r2SCAN meta-GGA predicts that tetragonal YRh2Sn intermetallic [P4/mmm] has a cell length a of 4.472 Å and a unit-cell edge length c of 3.619 Å.

HSE12+SOC gives the (100) surface plane of tetragonal BaAuSn3 intermetallic [I4mm] (film thickness 5.0 Å) a workfunction of 4.08 eV.

r2SCAN meta-GGA predicts that the (100) surface plane of tetragonal VFePtPd intermetallic [I-4m2] (film thickness 3.8 Å) has a workfunction of 4.54 eV.

r2SCAN meta-GGA gives the (110) surface plane of tetragonal Sc4FeAl3 intermetallic [P4/mmm] (film thickness 11.3 Å) a calculated VBM–CBM gap of 0.00 eV.

Stillinger-Weber (force field) predicts that tetragonal ordered Hg0.5Zn0.5Te [I-42d] has a cell volume per atom of 30.9 Å³ per atom.

vdW-DF3-opt1 predicts that tetragonal MgPt5Ag2 intermetallic [I4/mmm] has a density of states within about 0.2 eV of the Fermi energy of 0.783 states/eV per atom.

HSE06 hybrid DFT predicts that C40 CrSi2 [P6222] has a calculated largest E_g near the Fermi energy of 1.409 eV and a calculated occupied-unoccupied gap of 1.409 eV. When it is measured, the band gap is 0.35 eV (C40, single crystal).

TPSS gives monoclinic Bi7S12Sb [Pm] (remark: doubtful: it includes the strain energy of another functional's geometry) a formation energy from the elements of -0.38 eV per atom.

r2SCAN+SOC gives the (100) surface of IrAu2Zn5 [I4/mmm] (6.0 Å film) a calculated VBM–CBM gap of 0.00 eV.

B3PW91 predicts that O_S in rhombohedral CuHfNS [R-3m] (1 in every 8 substituted) has a calculated largest E_g near the Fermi energy of 2.203 eV and a calculated occupied-unoccupied gap of 2.203 eV.

OFR2 gives neutral Te_i in triclinic Hf3Se5Sn2Te5 [P1] (calculated in a cell of 30 atoms) a density of states within about 0.4 eV of the Fermi energy of 0.287 states/eV per atom.

HSE06 hybrid DFT predicts that the (010) surface plane of monoclinic FePdSb4 (iron palladium antimonide) [P21/c] (film thickness 9.5 Å) has a calculated VBM–CBM gap of 0.00 eV.